DFT results

1. (101) surface of α-cristobalite SiO2 with 4.9 Q³ silanols/nm², band of the torsion of OH bonded to Si (one mode per cell) at the reacting site before the step Hf-O-H* + ZnEt2 → Hf-O-ZnEt* + C2H6 (earlier: HfCl4 binds at O-H and loses Cl as HCl, then H2O replaces the grafted group's Cl with OH, releasing HCl (three times)), in-plane cell area of 1.6 nm²: DFT-PBEsol (remark: such values missed their lab check in r2SCAN+rVV10) harmonic vibrational wavenumber ν̃ 870 1/cm